First-principles data

At the LDA on r2SCAN+rVV10 geometries level, a substrate-free HfO2 film 8 cation layers thick, cut parallel to the (100) plane of the tetragonal P42/nmc crystal (hkl in the 3.6 × 3.6 × 5.2 Å cell setting, 1 NH3/37 Å² adsorbed on each face) (remark: not checked against measurements; it may have no barrier to the lower form; rough, as the bare film leaves this phase; only metastable) shows a reaction energy per NH3 taken up by the bare film (negative if exothermic) of -1.142 eV.